CoIrO₄ (P-42₁m, tetragonal) by PBE => density 8.83 g cm⁻³, E_hull (compound itself excluded from the hull) -29 meV per atom, cohesive energy 5.03 eV per atom, DOS(E_F) 0.62 per eV per atom
LiCa₂Si₃ (Fmmm, orthorhombic) by PBE => density 2.23 g cm⁻³, E_hull (compound itself excluded from the hull) 25 meV per atom, cohesive energy 3.62 eV per atom, DOS(E_F) 0.23 per eV per atom